DFT results

Ba2LaNbO6 (C2/m, No. 12)
functional: hybrid DFT (HSE06)
theoretical largest gap near EF: 4.580 eV
theoretical HOMO-LUMO energy gap ΔEHL: 4.580 eV

Ba3Rh2BiO9 (P-3m1), neutral C interstitial, 30-atom cell
functional: optB88-vdW
theoretical largest gap near EF: 0.305 eV
theoretical HOMO-LUMO energy gap ΔEHL: 0.000 eV